Simulation summary

## Os_Mo defect in a free-standing 2H-MoTe2 monolayer
DFT-HSE06 results
remark: such values missed their lab check
transition level above valence band (+2/+1): -0.14 eV
transition level below conduction band (+2/+1): 1.71 eV
transition level relative to the vacuum level (+2/+1): -5.36 eV
transition level above valence band (+1/0): 0.47 eV
transition level below conduction band (+1/0): 1.10 eV
transition level relative to the vacuum level (+1/0): -4.74 eV

## bilayer ZrSe2 in the antiparallel AbC CbA configuration, 4 GPa out-of-plane compression, bottom-to-top site notation, anions capitalized
DFT (LDA) results
remark: not checked against measurements
energy (enthalpy) relative to AbC AcB stacking: 192.28 meV per unit cell
interlayer spacing between the facing atomic planes: 3.071 Å

## orthorhombic LuNiGa [Pnma, orthorhombic], r2SCAN-relaxed structure, b < a < c
LAK + Boltzmann transport with a constant mean free path results
remark: the same calculation in r2SCAN missed its lab check; so anisotropic that a polycrystal's value can lie far from the mean
ordinary weak-field Hall coefficient at 295 K (negative if electron-like) (field along a): -2.08 ×10⁻¹⁰ m³/C
ordinary weak-field Hall coefficient at 295 K (negative if electron-like) (field along b): -4.85 ×10⁻¹⁰ m³/C
ordinary weak-field Hall coefficient at 295 K (negative if electron-like) (field along c): -1.47 ×10⁻¹⁰ m³/C
ordinary weak-field Hall coefficient at 295 K (negative if electron-like) (averaged over directions): -2.80 ×10⁻¹⁰ m³/C

## bare, unpassivated (110) NiAl, I atom (bonded to Ti, and to Ni of the surface; one of 2 alike) of intact adsorbed TiI4, adsorbate coverage of 1.08 per nm²
PBEsol ΔSCF on r2SCAN+rVV10 geometries results
remark: not checked against measurements; at best metastable, as a reacted form is lower
core-level I 3d5/2 binding-energy shift (relative to I bonded to Ti in gaseous titanium tetraiodide, after adding the adsorbate-free surface's work function): -1.66 eV

## amorphous In-Ga-Zn oxide (In:Ga:Zn = 2:2:1), O atom (bonded to 2 In and 1 Ga; 2.97 Å from the defect) at interstitial H (charge -1; as H on metal; nearest metals In at 1.7 Å, Ga at 2.5 Å, Ga at 2.6 Å, Ga at 3.3 Å and Ga at 3.3 Å)
LAK on r2SCAN geometries results
remark: such values missed their lab check; a learned potential made the glass; the structure isn't a minimum in HSE06; usually not the lowest form at this charge
quadrupole coupling C_Q of ¹⁷O: 4.51 MHz

## Si-terminated TiSi(210) slab with Si3H8 adsorbed (bulk axes b < c < a)
rev-vdW-DF2 results
remark: this method missed its lab check; an adsorbate has partly split
adsorption energy (negative if bound): -2.41 eV
formation energy (against SiH4(g) and H2(g)): -2.25 eV

## the reaction CCN* → C2* + N* on Si-terminated IrSi(011) (axes b < a < c)
harmonic transition-state theory on RPBE//rev-vdW-DF2 results
remark: a much lower path may exist
log10 of the forward rate constant in s⁻¹ (200 °C): -16.6
log10 of the forward rate constant in s⁻¹ (300 °C): -11.5
log10 of the forward rate constant in s⁻¹ (400 °C): -7.8
log10 of the backward rate constant in s⁻¹ (300 °C, per site at unit coverages): 1.1

## bare, unpassivated NiSi(010) (space group No. 62, Pnma setting, b shortest), Cl atom (bonded to Si of the surface; Cl-surface Si 2.12 Å) of reacted GeCl4 (split into Cl3Ge (on Ni and Si) and Cl (on Si)), adsorbate coverage of 0.89 per nm²
r2SCAN+rVV10 results
remark: the thin slab distorts; the surface is metastable, as it has a lower form; other products may be lower
height above the adsorbate-free surface's top heavy atom: 2.0 Å

## CH3CO* on Ni(111)
rev-vdW-DF2 results
remark: this method missed its lab check
formation energy (against CH4(g), H2O(g) and H2(g)): 1.72 eV

## W(110) (bare) versus SiOCH, represented by methylated amorphous SiO2 with 2.8 Si–CH3 and 1.4 OH per nm², initial uptake of tetrakis(dimethylamido)hafnium after the inhibitor 3-hexyne (100 Pa; a layer with a one-molecule gap in each cell wherever it stays), P_prec = 10 Pa
transition-state theory on rev-vdW-DF2//r2SCAN+rVV10 (no better than guessing on published processes) results
remark: this method missed its lab check on sticking probabilities; first steps on ideal surfaces, not a film's selectivity; one patch of a glass that a learned potential made; the slab may have a lower form; this approach missed its lab check on selectivity; uptake on SiOCH may be too high; uptake on W(110) is rough
log10 of the uptake rate on W(110) over that on SiOCH (150 °C): -10.4
log10 of the uptake rate on W(110) over that on SiOCH (250 °C): -10.5
log10 of the uptake rate on W(110) over that on SiOCH (350 °C): -10.5

## gas-phase reaction SiH3Br → SiHBr + H2
PBE0-D3(BJ) results
remark: not checked against measurements
reaction enthalpy at 298 K: 201.3 kJ/mol
reaction entropy at 298 K and 1 bar: 131 J/(mol K)

## the reaction Mo(C2H5)F4* → MoF4* + C2H5* on Mo(110)
harmonic transition-state theory on RPBE//rev-vdW-DF2 results
remark: DFT didn't follow the whole path
log10 of the forward rate constant in s⁻¹ (200 °C): 11.7
log10 of the forward rate constant in s⁻¹ (300 °C): 12.0
log10 of the forward rate constant in s⁻¹ (400 °C): 12.2
log10 of the backward rate constant in s⁻¹ (300 °C, per site at unit coverages): 5.7

## aluminum–silver neutral-atom pair in isolation, zero of energy at infinitely separated atoms, lowest electronic state obtained
scalar-relativistic PBE0 results
remark: not checked against measurements
interaction energy (0.5 Å apart): 1156.6 eV
interaction energy (0.6 Å apart): 659.7 eV
interaction energy (0.7 Å apart): 402.3 eV
interaction energy (0.8 Å apart): 255.5 eV
interaction energy (0.9 Å apart): 162.1 eV
interaction energy (1 Å apart): 101.2 eV

## gas-phase EI fragmentation pathway Ru(CO)3(N2) + e⁻ → [Ru(CO)2(N2)]⁺ + CO + 2e⁻
B2GP-PLYP-D3(BJ)//ωB97X-D3(BJ) results
remark: not checked against measurements
thermochemical threshold energy at 0 K: 9.43 eV

## the aqueous cleavage of the Si-N bond of Si(NH2)2F-NHSiH3 (a cluster model of silicon nitride) by HCl, 3 further explicit waters, etchant at 1 mol/L, its parts already together, associative path
ωB97M-V/C-PCM//B3LYP-D4 results
remark: this method missed its lab check
Gibbs energy of the reactant complex relative to the separated reactants (25 °C): -24.4 kJ/mol
Gibbs energy of the first transition state relative to the separated reactants (Si-O forms, 25 °C): -7.4 kJ/mol
Gibbs energy of the first intermediate relative to the separated reactants (adduct, 25 °C): -38.3 kJ/mol
Gibbs energy of the second transition state relative to the separated reactants (H transfer, 25 °C): -1.5 kJ/mol
Gibbs energy of the second intermediate relative to the separated reactants (adduct, 25 °C): -27.2 kJ/mol
Gibbs energy of the third transition state relative to the separated reactants (H transfer, 25 °C): -22.9 kJ/mol

## gas-phase ion-pair dissociation e⁻ + SiF3(SH) → SiF2(SH)⁺ + F⁻ + e⁻
r2SCAN-D4//ωB97X-D3(BJ) results
remark: not checked against measurements
thermochemical threshold energy at 0 K: 11.42 eV

## Hf at the Cu(111)/Ru(0001) coincidence interface, substituting on the most open Cu site, one solute atom per 0.72 nm², matched at 13:12 surface cells, rotated by 16.1°, Ru strained by -2.7% and -2.7%
DFT-r2SCAN results
remark: not checked against measurements; an idealized interface, with no sites tried inside the Ru
segregation energy from a substitutional site in bulk Cu (negative if bound): -0.99 eV

## HfO2 with the monoclinic P21/c structure and 12.5% cationic substitution by Sn, zero stress, one Hf28Sn4O64 special quasirandom structure (SQS)
DFT-HSE06 results
mean static permittivity (at fixed strain): 17.4
lowest principal static permittivity (at fixed strain): 14.3
middle principal static permittivity (at fixed strain): 17.8
highest principal static permittivity (at fixed strain): 20.2

## amorphous oxide with a metal composition of In:Ga:Zn = 1:1:2, Ga atom (bonded to 4 O; 3.00 Å from the defect) at interstitial H (charge -1; as a hydroxyl; nearest metals Zn at 2.4 Å, Ga at 2.6 Å, Ga at 2.7 Å, Zn at 3.0 Å and Ga at 3.0 Å)
HSE06 on r2SCAN geometries results
remark: such values missed their lab check; a learned potential made the glass; metals trap two of the electrons, and in HSE06 such forms are almost never as stable as charge +1
quadrupole coupling C_Q of ⁷¹Ga: -29.9 MHz

## In-doped ZnO (P63mc, 6.25% of Zn sites substituted, 2.6×10²¹ cm⁻³), periodic charge-neutral doping, pristine r2SCAN lattice constants, SOC not included
HSE06 on r2SCAN geometries results
remark: this method missed its lab check
calculated change in the band gap (undoped host with as many electrons in jellium): -0.273 eV
rise of the absorption edge (undoped host with as many electrons in jellium): 1.819 eV
optical effective mass (undoped host with as many electrons in jellium): 0.531 m_e
unscreened plasma energy (undoped host with as many electrons in jellium): 2.62 eV

## α-cristobalite SiO2(101) with 2.4 OSiMe3 and 2.4 OH per nm², reaction O-H* + HfCl4 → O-HfCl3* + HCl (first ligand exchange), 1.63 nm² cell
transition-state theory on r2SCAN+rVV10 results
remark: this method missed its lab check on barriers; the products lie above the transition state
log10 of the rate of crossing the barrier in s⁻¹ (from the gas at 1 Torr, per free site, 200 °C): 3.8
log10 of the rate of crossing the barrier in s⁻¹ (from the gas at 1 Torr, per free site, 300 °C): 3.2
log10 of the rate of crossing the barrier in s⁻¹ (from the gas at 1 Torr, per free site, 400 °C): 2.8
log10 of the rate constant of crossing the barrier in s⁻¹ (from the adsorbed state, 100 °C): 5.3
log10 of the rate constant of crossing the barrier in s⁻¹ (from the adsorbed state, 200 °C): 6.9
log10 of the rate constant of crossing the barrier in s⁻¹ (from the adsorbed state, 300 °C): 7.9

## Pca2_1 Hf0.5Zr0.5O2 (100) slab in vacuum (6 cation layers), polarization along c, alternating Hf and Zr planes, 2 O per 26 Å² cell on each surface replaced by 2 F each
HSE06 on r2SCAN+rVV10 geometries results
remark: not checked against measurements; the k-mesh can miss a band edge
ionisation energy (polarization's positive face): 10.33 eV
ionisation energy (polarization's negative face): 10.47 eV
electron affinity (polarization's positive face): 4.64 eV
electron affinity (polarization's negative face): 4.78 eV
calculated band gap (counting any surface states): 5.69 eV

## the reaction CH3CH(CH3)NC(CH3)(O)NC(CH3)CH3* → CH3CH(CH3)NC(CH3)O* + CH3C(CH3)N* on Co(0001)
harmonic transition-state theory on RPBE//rev-vdW-DF2 results
log10 of the forward rate constant in s⁻¹ (200 °C): 4.8
log10 of the forward rate constant in s⁻¹ (300 °C): 6.0
log10 of the forward rate constant in s⁻¹ (400 °C): 6.9
log10 of the backward rate constant in s⁻¹ (300 °C, per site at unit coverages): -12.2

## Zn- and Mo-codoped o-ZrO2 (Pca2₁), Zn at 3.12% and Mo at 3.12% of the cation sublattice, zero stress, one Zr30ZnMoO64 special quasirandom structure (SQS)
DFT-PBEsol results
remark: not checked against measurements
mean optical permittivity: 5.66